First-principles data

formula, space group, theory, atomic volume [Å³ per atom]
rhombohedral GeCdZn4O6, R3, LDA, 12.3